clean Cu(111), inhibitor layer of acetylacetone (enol) (bound by Hacac → C5H7O2* + ½ H2), lateral cell area 1.48 nm², 0.7 molecules per square nanometre by r2SCAN+rVV10 -> mean interatomic distance of the O-Cu bonds to the surface 2.14 Å, mean Bader charge of the largest adsorbed fragment of a molecule -0.73 e, change in the surface-normal dipole moment per cell compared with the uninhibited surface, positive if its positive end is on the vacuum side 0.81 e Å